DFT results

We ran PET-OMat-S (machine-learned potential) on monoclinic NiPd3SiGe3 (space group #6) and found that its incompressibility is 128 GPa.